First-principles data

Formula; Symmetry; System; Functional; Remark; Result
reaction Mo(CH2CHCH2)Cp(CO)2* → Mo(CH2CHCH2)Cp(CO)* + CO* on Mo(110) precovered with 1.1 (Cp) per nm²; -; supercell area of 1.75 nm²; rev-vdW-DF2; this method missed its lab check on clean surfaces' barriers; "transition-state energy referenced to the vapour-phase reactant -4.82 eV; ΔETS relative to the clean surface (gas-phase reference for both) -0.02 eV"
otherwise H-covered 4H-SiC(000-1) with bilayer steps; -; reaction SiH3* → SiH3(g) (desorption of a radical) at a surface Si atom at a step's edge, a neighbouring Si bears H, 2.62 nm² cell; rev-vdW-DF2//r2SCAN+rVV10; not checked against measurements; desorption energy (E_des) 3.08 eV
SrZn2; Imma; r2SCAN-relaxed structure, a < c < b; r2SCAN + SOC; -; average Fermi velocity 5.62 ×10⁵ m/s
Ge; -; substitutional carbon complexed with a germanium vacancy, total magnetic moment 0 μB for q = 0 and 1 μB for q = -1; HISS; "the spin is unsure; may be a broken-symmetry spin state; this method missed its lab check"; "(0/−) level relative to the valence band maximum 0.39 eV; (0/−) level's depth below the conduction band minimum 0.67 eV"
ZnInGaO4; R3m; zirconium incorporated on the gallium sublattice, ordered cell, q = +1, no phonon-electron scattering, isotropic average; r2SCAN + T-matrix and Boltzmann transport; "this method missed its lab check on dopants that give free carriers; the defect's scattering is probably a little low; the real, disordered material conducts heat much less well"; "phononic thermal conductivity at room temperature with 1 × 10¹⁷ defects per cubic centimeter 24.8 W/m·K; κ_lat(300 K) at a defect concentration of 1×10¹⁸ cm⁻³ 24.7 W/m·K; lattice thermal conductivity at room temperature for a defect concentration of 1 × 10¹⁹ cm⁻³ 24.6 W/m·K; phononic thermal conductivity at room temperature with 1 × 10²⁰ defects per cubic centimeter 23.5 W/m·K; lattice thermal conductivity κL (300 K, 1e21 defects/cm³) 18.0 W/m·K"
hexafluoroacetylacetone (enol) adsorbed on bare β-Mo2N(001); -; coverage 0.69 per nm², intact; vdW-DF2; the surface is metastable, as it has a lower form; shortest O-Mo bond length between adsorbate and surface 2.13 angstrom
Y-doped wurtzite GaN with Y on 8.33% of cation sites; -; stress-free, Ga44Y4N48 SQS supercell, one configuration; DFT (LDA); the same calculation in r2SCAN+rVV10 missed its lab check; "ε∞ (E ⊥ c) 5.90; out-of-plane optical dielectric constant (parallel to c) 6.05"
Si-terminated MoSi2(10-11) slab (hexagonal bulk structure) with SiH3Br adsorbed; -; -; rev-vdW-DF2; -; "Si-H bond length of the adsorbed species 1.49 angstrom; Si-Br bond length of the adsorbed species 2.25 angstrom"
reaction 3 Rh(CH2CHCH2)3(g) + 8 SiH3Cl(g) → Rh3Si4(s) + 9 CH3CHCH2(g) + 4 SiCl2(g) + 15/2 H2(g); -; -; RPBE//rev-vdW-DF2; this method missed its lab check, putting depositions too far uphill; "E_elec(products) − E_elec(reactants) -6.85 eV; free energy change of the reaction at 200 °C, 1 bar of each gas -13.64 eV; free energy change of the reaction at 300 °C, 1 bar of each gas -15.06 eV; free energy change of the reaction at 400 °C, 1 bar of each gas -16.47 eV"
a 3-atom Ta cluster on bare α-Al2O3(0001); -; unreacted with the surface; rev-vdW-DF2; the same calculation in r2SCAN+rVV10 missed its lab check; energy of the heaped or upright form less the flat-lying form 2.66 eV
solid Nb4F20; -; molecular crystal, space group C2/m, 1 formula unit per primitive cell; rev-vdW-DF2; -; "mass per unit volume 3.555 g/cc; unique-axis lattice constant 14.478 angstrom; lowest optical phonon frequency at Γ 38 cm⁻¹"
Ag at the (10-11)[1-210] symmetric tilt grain boundary in hcp Ru; -; substituted for Ru, areal solute concentration 7.6 atoms/nm²; r2SCAN + Landauer transport; "this method missed its lab check on pure metals' clean boundaries; may not be converged"; "additional specific resistance due to the solute 0.383 fΩ m²; specific resistance 0.667 fΩ m²; mean electron reflection probability 52.0 %; Landauer conductance divided by cross-sectional area 0.7799 ×10¹⁵ S/m²"
Sc substituting for one Ni atom at a depth of 0.2 Å in Al/Ni-terminated NiAl(110); -; Sc shifts off the site during geometry optimization; BEEF-vdW on rescaled rev-vdW-DF2 geometries; the same calculation in rev-vdW-DF2 missed its lab check on pure metals; "substitution energy of Sc for Ni relative to solid Sc and ferromagnetic bulk Ni 0.43 eV; energy change on moving the impurity to this site from an equivalent site 4.2 Å below the surface -1.44 eV"
amorphous HfO2 surface bearing 6.7 OH groups per nm²; -; aniline adsorbed, surface cell area 1.19 nm², p = 10 Pa; transition-state theory on ωB97M-V//r2SCAN+rVV10; "not checked against measurements; one patch of a glass that a learned potential made"; log10 of the equilibrium fractional coverage by the intact molecule at 250 °C, ignoring reactions -0.8
unsupported 8-cation-layer (110) slab cleaved from ferroelectric o-Hf0.5Zr0.5O2 (Pca21); -; polar axis along c, alternating Hf and Zr planes, 1 HCl adsorbed per 37 Å² surface cell on each side; r2SCAN+rVV10; not checked against measurements; "⟨d(Cl–cation)⟩ for surface Cl bound to 1 cation 2.44 angstrom; average net Bader charge of Cl with 1 cation neighbor at the surface -0.69 e; mean surface M–(μ_3-O) bond distance 2.10 angstrom; avg. Bader charge of surface O (CN = 3) -1.30 e; average M–OH bond length for surface OH coordinated to 2 cations 2.19 angstrom; mean QTAIM charge of surface OH with 2 nearest-neighbour cations -0.70 e"
β-Si3N4(0001) with 6.0 × 10¹⁴ NH2/cm² and 6.0 × 10¹⁴ NH/cm²; -; "etch step (*N)2SiF2 + MeOH(g) → (*N)SiF2(OCH3) + *NH (MeOH breaking the Si-N back bond; once the site has reacted with 1 HF; the site also has a dative bond to *NH2), cell area 1.50 nm²"; rev-vdW-DF2//r2SCAN+rVV10; not checked against measurements; E_ads = E(surface + reactant) − E(surface) − E(reactant) -0.57 eV
organosilicate glass (SiCOH) with CH3/Si = 1/3 (Si30C10O55H30 model); -; one He atom, most favorable site in one cell, center to nearest glass atom 2.77 Å before insertion, shortest contact after insertion 2.79 Å for He–H; r2SCAN on r2SCAN+rVV10 geometries; "not checked against measurements; the glass is a bond-switching model"; dissolution energy (referenced to the free gas, negative if favorable) 0.00 eV
otherwise H-covered GaN(0001), strained by +1.5% in its plane; -; "reaction NH3(g) + CH3* → NH2* + CH4(g) (exchange with a surface group; the molecule's H atom bonds to the surface group's C atom, and the rest of the molecule stays on the surface) at a surface Ga atom, H on three top atoms in four, a neighbouring Ga bears H, 1.08 nm² cell"; transition-state theory on ωB97M-V//r2SCAN+rVV10; not checked against measurements; "lg(r/s⁻¹) per free surface site, gas → TS, 1 Torr, 700 °C 3.3; lg(r/s⁻¹) per free surface site, gas → TS, 1 Torr, 900 °C 3.2; lg(r/s⁻¹) per free surface site, gas → TS, 1 Torr, 1100 °C 3.1; log10 of the rate constant in s⁻¹ from the adsorbed state at 700 °C 5.0; log10 of the rate constant in s⁻¹ from the adsorbed state at 900 °C 6.4; log10 of the rate constant in s⁻¹ from the adsorbed state at 1100 °C 7.4"
Si0.5Ge0.5(100) fully covered by OH–Si–Ge–H dimers, with the adsorbates on alternating sides of the row; -; etch step (*Ge)(*GeH)(*Si)Si(OH) + H2O(g) → (*Ge)(*Si)Si(OH)2 + *GeH2 (H2O breaking the Si-Ge dimer bond), target Si bound before the step to O at 1.66 Å, another Si at 2.36 Å and two Ge neighbours at 2.40 and 2.46 Å, 2.46 Å bond severed, in-plane cell area 1.22 nm²; r2SCAN+rVV10; one random arrangement of the alloy; "equilibrium length of the product's new Si-O bond 1.65 angstrom; equilibrium length of the product's new Ge-H bond 1.53 angstrom"
a Si dangling bond (backed by two O and one Ge) near the interface of SiO2 on Ge(001); -; 1.1 Å into the amorphous SiO2 from interface 2; DFT (r2SCAN); "one site in one model; shallow levels aren't counted"; thermodynamically stable charge state across the entire band gap of Ge 1 e
SiH3 on bare C54-phase TiSi2(001); -; molecularly adsorbed at 0.64 per nm²; r2SCAN+rVV10; "the thin slab distorts; the surface is metastable, as it has a lower form"; "shortest Si-Ti bond length between adsorbate and surface 2.89 angstrom; shortest adsorbate Si–surface Si bond length 2.33 angstrom; shortest H-Ti bond length between adsorbate and surface 1.85 angstrom; largest Si-H bond length change, adsorbed minus free molecule 0.244 angstrom"
amorphous indium gallium zinc oxide with an atomic ratio of In:Ga:Zn = 2:3:1; -; "O atom (bonded to 1 In and 2 Ga; 2.48 Å from the defect) at an O vacancy (charge 0; the missing O was bonded to 2 In and 1 Ga; nearest metals In at 2.2 Å, In at 2.3 Å, Ga at 2.9 Å, In at 3.0 Å and Zn at 3.4 Å)"; HSE06 on r2SCAN geometries; "such values missed their lab check; a learned potential made the glass; it may ionize in a larger cell"; ¹⁷O quadrupole coupling C_Q (eQV_zz/h) 6.24 MHz
Ir; Fm-3m; relaxed shear on the (111) plane in the [11-2] direction at a fixed hydrostatic pressure of −2 GPa, stress and strain measured from equilibrium at that pressure; DFT (r2SCAN); past the first instability in r2SCAN; "normal strain εn across the shear plane at γ = 12.2% 1.2 %; normal strain εn across the shear plane at γ = 14% 1.6 %; normal strain εn across the shear plane at γ = 15% 1.9 %; normal strain εn across the shear plane at γ = 17.5% 2.6 %"
Ruddlesden-Popper Sr2TiO4; -; (001) film at +0.5% biaxial strain, space group I4/mmm, the ideal Ruddlesden-Popper cell's axes a ≤ b; PBEsol on r2SCAN+rVV10 geometries; not checked against measurements; "mean Z*aa(Sr) 2.37 e; average Born effective charge of Sr along the b axis 2.37 e; mean cc component of the Born effective charge tensor of Sr 2.72 e; mean Z*aa(Ti) 6.97 e; average Born effective charge of Ti along the b axis 6.97 e; mean cc component of the Born effective charge tensor of Ti 5.20 e"